DFT results

NaV3O5(PO4)2 [Pna21] by r²SCAN+U -> net magnetization 0.00 Bohr magnetons per atom